Simulation summary

Formula	Symmetry	Theory	Electronic permittivity	Lowest optical vibration at Γ [cm⁻¹]	Highest vibration at Γ, with the longitudinal shift [cm⁻¹]
calcite-type ScBO₃	#167	r2SCAN	3.63	188	1383